DFT results

When the gas-phase reaction AlH2(OiPr) → AlH2(OH) + propene is calculated with PBE0-D3(BJ) (remark: not checked against measurements), the reaction enthalpy change, ΔH_rxn (298 K) is 65.8 kJ/mol and the ΔrS(298 K, 1 bar) is 167 J/(mol K).
We ran r²SCAN-D4//ωB97X-D3(BJ) on the addition MoO₂F₂(g) + HI(g) → MoO(OH)F₂I(g) (remark: not checked against measurements) and found that its enthalpy change from reactants to products at 298 K is -32.4 kJ/mol.
We ran ωB97M-V//PBE0-D3(BJ) on the gas-phase reaction BHCl2 → BCl + HCl (remark: not checked against measurements) and found that its molar enthalpy of reaction at 298 K is 343.1 kJ/mol.
We ran CCSD(T)//ωB97X-D3(BJ) on the abstraction reaction SiH₂(CH₃)₂ + OH → SiH₂(CH₂)(CH₃) + H₂O in the gas phase and found that its enthalpy change from reactants to products at 298 K is -71.8 kJ/mol.
When the gas-phase reaction IrCl3 + NH3 → IrCl2(NH2) + HCl is calculated with PBE0-D3(BJ) (remark: not checked against measurements), the reaction enthalpy change, ΔH_rxn (298 K) is -4.4 kJ/mol and the ΔrS(298 K, 1 bar) is -22 J/(mol K).
When the gas-phase oxidative addition RhCp(CO) + CH3OH → RhH(CH3O)Cp(CO) is calculated with r²SCAN-D4//ωB97X-D3(BJ) (remark: the same calculation in ωB97M-V missed its lab check on transition metals' reaction enthalpies), the enthalpy change from reactants to products at 298 K is -80.8 kJ/mol.
We ran CCSD(T)//ωB97X-D3(BJ) on the ligand-exchange pathway from SiH₂I₂ + SiH₃N(CH₃)₂ to SiHI₂N(CH₃)₂ + SiH₄ in the gas phase (remark: not checked against measurements) and found that its enthalpy change from reactants to products at 298 K is -31.8 kJ/mol.
We ran r²SCAN-D4//ωB97X-D3(BJ) on the gas-phase silylation Pt(CH3)3Cp + Si2H6 → Pt(SiH3)(CH3)2Cp + SiH3CH3 (remark: not checked against measurements) and found that its enthalpy change from reactants to products at 298 K is -114.4 kJ/mol.
We ran r²SCAN-D4//PBE0-D3(BJ) on the gas-phase reaction SbH2(NMe2) → SbH + HNMe2 (remark: not checked against measurements) and found that its reaction enthalpy change, ΔH_rxn (298 K) is 70.9 kJ/mol.
When the gas-phase ligand exchange TiCpCl3 + BH3 → TiHCpCl2 + BH2Cl is calculated with PBE0-D3(BJ)//ωB97X-D3(BJ) (remark: not checked against measurements), the enthalpy change from reactants to products at 298 K is 50.7 kJ/mol.
We ran ωB97M-V//ωB97X-D3(BJ) on the oxidative addition reaction RhCl(CO)₂ + NH₃ → RhH(NH₂)Cl(CO)₂ in the gas phase (remark: this method missed its lab check on transition metals' reaction enthalpies) and found that its enthalpy change from reactants to products at 298 K is 31.4 kJ/mol, its Gibbs free energy of reaction at 100 °C and 1 bar is 87.7 kJ/mol, its Gibbs free energy of reaction at 200 °C and 1 bar is 102.6 kJ/mol, its Gibbs free energy of reaction at 300 °C and 1 bar is 117.2 kJ/mol and its Gibbs free energy of reaction at 400 °C and 1 bar is 131.5 kJ/mol.
We ran r²SCAN+rVV10//PBE0-D3(BJ) on the gas-phase reaction iPr-dad → CH3CH(CH3)NCHCHNH + CH3CHCH2 (iPr-dad: 1,4-diisopropyl-1,4-diazabutadiene) (remark: not checked against measurements) and found that its molar enthalpy of reaction at 298 K is 101.5 kJ/mol.
When the gas-phase reaction PtCl2(CO)2 → PtCl2(CO) + CO is calculated with PBE0-D3(BJ) (remark: not checked against measurements), the molar enthalpy of reaction at 298 K is 181.2 kJ/mol and the entropy change of the reaction at 298 K and 1 bar is 159 J/(mol K).
We ran PW6B95-D3(BJ)//ωB97X-D3(BJ) on the gas-phase reaction HfCpCl3 + Si(NH2)(OSiH3)3 → Hf(NH2)Cl3 + Si(OSiH3)3(cyclo[CHCHCHCHCH]) (second reactant: a molecular model of an amino group on oxide; surface modeled: silicon oxynitride) (remark: not checked against measurements) and found that its enthalpy change from reactants to products at 298 K is 139.2 kJ/mol.
When the gas-phase insertion TiF4 + SiCl2 → Ti(SiCl2F)F3 is calculated with ωB97M-V//ωB97X-D3(BJ) (remark: this method missed its lab check on transition metals' reaction enthalpies), the enthalpy change from reactants to products at 298 K is -75.9 kJ/mol, the Gibbs free energy of reaction at 100 °C and 1 bar is -21.2 kJ/mol, the Gibbs free energy of reaction at 200 °C and 1 bar is -5.3 kJ/mol, the Gibbs free energy of reaction at 300 °C and 1 bar is 10.7 kJ/mol and the Gibbs free energy of reaction at 400 °C and 1 bar is 26.7 kJ/mol.
We ran PBE0-D3(BJ) on the gas-phase reaction TaCl5 + H2O → TaCl4(OH) + HCl (remark: not checked against measurements) and found that its reaction enthalpy change, ΔH_rxn (298 K) is -2.1 kJ/mol and its ΔrS(298 K, 1 bar) is 10 J/(mol K).
When the gas-phase reaction CH3CH(OH)CH2NCH2 → CH3CHCHNCH2 + H2O is calculated with optB88-vdW//PBE0-D3(BJ) (remark: not checked against measurements), the molar enthalpy of reaction at 298 K is 31.9 kJ/mol.
When the gas-phase reaction Rh(EtCp)(chd) + H2 → RhH(chd) + EtCpH (chd: 1,3-cyclohexadiene) is calculated with PBE0-D3(BJ) (remark: not checked against measurements), the reaction enthalpy change, ΔH_rxn (298 K) is 237.1 kJ/mol and the ΔrS(298 K, 1 bar) is 84 J/(mol K).
We ran CCSD(T)//PBE0-D3(BJ) on the gas-phase reaction HMe-amd → CH3NCCH2 + CH3NH2 (HMe-amd: N,N'-dimethylacetamidine) (remark: not checked against measurements) and found that its molar enthalpy of reaction at 298 K is 148.4 kJ/mol.
We ran PW6B95-D3(BJ)//ωB97X-D3(BJ) on the ligand-exchange pathway from GaF₃ + AlI₃ to GaF₂I + AlFI₂ in the gas phase (remark: not checked against measurements) and found that its enthalpy change from reactants to products at 298 K is -82.6 kJ/mol.
We ran ωB97M-V//PBE0-D3(BJ) on the gas-phase reaction InH2(NHMe) → InH3 + HN=CH2 (remark: not checked against measurements) and found that its reaction enthalpy change, ΔH_rxn (298 K) is 122.4 kJ/mol, its G(products) − G(reactants) at 298 K and 1 bar is 81 kJ/mol, its G(products) − G(reactants) at 500 K and 1 bar is 53 kJ/mol and its G(products) − G(reactants) at 700 K and 1 bar is 26 kJ/mol.
When the gas-phase reaction Zr(nPr)(OMe)3 → ZrH(OMe)3 + propene is calculated with ωB97M(2)//PBE0-D3(BJ) (remark: not checked against measurements), the reaction enthalpy change, ΔH_rxn (298 K) is 106.4 kJ/mol.
When the gas-phase reaction Al(NMe2)3 + NH3 → Al(NH2)(NMe2)2 + HNMe2 is calculated with PBE0-D3(BJ) (remark: not checked against measurements), the reaction enthalpy change, ΔH_rxn (298 K) is -1.6 kJ/mol and the ΔrS(298 K, 1 bar) is 38 J/(mol K).
We ran r²SCAN-D4//PBE0-D3(BJ) on the gas-phase reaction CH2CHCHCCCH2 → CH2CCHCCCH2 + H (remark: not checked against measurements) and found that its molar enthalpy of reaction at 298 K is 363.6 kJ/mol.